Simulation summary

## Lu2MnS4 (Fd-3m)
GGA-PBEsol results
magnetization M: 0.71 μB per atom

## orthorhombic BaF2
GGA-PBE results
lowest optical phonon frequency at Γ (imaginary shown as negative): 31.00 1/cm